Computed values

Compound; Case; Functional; Remark; Formation energy from the bulk rutile polymorph (P42/mnm) [meV per cation]
self-standing TiO2(001) film of 3 cationic layers derived from the bulk brookite structure; Miller indices referred to a 9.2 × 5.4 × 5.1 Å cell, clean surface; r2SCAN+rVV10; "not checked against measurements; it may have no barrier to the lower form; these methods wrongly put other TiO2 phases below rutile; only metastable"; 761.9